Simulation summary

Q: What does GGA-PBEsol give for SrCd2P2 (C2/m)?
A: The unit cell dimension a is 7.471 angstrom, the cell parameter along the b axis is 4.315 angstrom, the c is 7.190 angstrom, the D_calc is 5.363 g/cc, the avg. NN distance rNN is 2.712 angstrom and the average distance from Sr to its 6 nearest neighbors is 3.081 angstrom.